First-principles data

Crystal & Symmetry & Method & Remark & Result \\
\hline
rhombohedral La$_{2}$CuGaO$_{6}$ & R32 & the RPA on the spins' coupling (on r²SCAN+U's orbitals) & - & RPA energy gain of ferromagnetic over antiparallel alignment -307 meV per magnetic atom; single-anion-mediated magnetic coupling from the RPA -102.4 meV \\
tetragonal ordered Cs$_{0.5}$Li$_{0.5}$MnP & P4/nmm & the RPA on the spins' coupling (on r²SCAN+U's orbitals) & - & RPA energy gain of ferromagnetic over antiparallel alignment -403 meV per magnetic atom \\
tetragonal Na$_{6}$Co$_{2}$O$_{5}$ & P4$_{2}$/mnm & the RPA on the spins' coupling (on r²SCAN+U's orbitals) & - & RPA energy gain of ferromagnetic over antiparallel alignment -88 meV per magnetic atom \\
tetragonal Mn$_{2}$SiTe$_{4}$ & I-4 & the RPA on the spins' coupling (on r²SCAN+U's orbitals) & - & RPA energy gain of ferromagnetic over antiparallel alignment -34 meV per magnetic atom; single-anion-mediated magnetic coupling from the RPA -8.5 meV \\
Mg3V7Si5O20 & C2/m & the RPA on the spins' coupling (on r²SCAN+U's orbitals) & - & RPA energy gain of ferromagnetic over antiparallel alignment -284 meV per magnetic atom \\
Ni2Fe6O9(TeO3)2 & R32 & the RPA on the spins' coupling (on r²SCAN+U's orbitals) & - & RPA energy gain of ferromagnetic over antiparallel alignment -188 meV per magnetic atom \\
triclinic BiRuO$_{4}$ & P1 & the RPA on the spins' coupling (on r²SCAN+U's orbitals) & - & RPA energy gain of ferromagnetic over antiparallel alignment -369 meV per magnetic atom \\
rhombohedral CuFeO$_{3}$ & R-3 & the RPA on the spins' coupling (on r²SCAN+U's orbitals) & - & RPA energy gain of ferromagnetic over antiparallel alignment -263 meV per magnetic atom \\
trigonal SrMgFe$_{4}$O$_{8}$ & P-31m & the RPA on the spins' coupling (on r²SCAN+U's orbitals) & - & RPA energy gain of ferromagnetic over antiparallel alignment -342 meV per magnetic atom \\
trigonal Ga$_{2}$Mo$_{4}$O$_{9}$ & P-3c1 & the RPA on the spins' coupling (on r²SCAN+U's orbitals) & - & RPA energy gain of ferromagnetic over antiparallel alignment -475 meV per magnetic atom \\
orthorhombic (H$_{3}$O)Fe$_{2}$O(AsF$_{6}$)$_{4}$F & Pmc2$_{1}$ & the RPA on the spins' coupling (on r²SCAN+U's orbitals) & - & RPA energy gain of ferromagnetic over antiparallel alignment -202 meV per magnetic atom \\
orthorhombic Cs$_{2}$NiFeO$_{4}$ & P222$_{1}$ & the RPA on the spins' coupling (on r²SCAN+U's orbitals) & - & RPA energy gain of ferromagnetic over antiparallel alignment -346 meV per magnetic atom \\
orthorhombic KFeO$_{2}$ & Pna2$_{1}$ & the RPA on the spins' coupling (on r²SCAN+U's orbitals) & - & RPA energy gain of ferromagnetic over antiparallel alignment -318 meV per magnetic atom; single-anion-mediated magnetic coupling from the RPA -79.6 meV \\
trigonal FePdTeO$_{6}$ & P312 & the RPA on the spins' coupling (on r²SCAN+U's orbitals) & too small to rank the orders & RPA energy gain of ferromagnetic over antiparallel alignment -3 meV per magnetic atom \\
tetragonal CaCrO$_{2}$ & P4/mmm & the RPA on the spins' coupling (on r²SCAN+U's orbitals) & - & RPA energy gain of ferromagnetic over antiparallel alignment -359 meV per magnetic atom \\
triclinic FeSeCl$_{7}$ & P1 & the RPA on the spins' coupling (on r²SCAN+U's orbitals) & too small to rank the orders & RPA energy gain of ferromagnetic over antiparallel alignment 0.0 meV per magnetic atom \\
spinel MnFe$_{2}$O$_{4}$ & - & the RPA on the spins' coupling (on r²SCAN+U's orbitals) & - & RPA energy gain of ferromagnetic over antiparallel alignment -161 meV per magnetic atom; single-anion-mediated magnetic coupling from the RPA -20.2 meV \\
CrVO5 & P4/n & the RPA on the spins' coupling (on r²SCAN+U's orbitals) & - & RPA energy gain of ferromagnetic over antiparallel alignment -30 meV per magnetic atom \\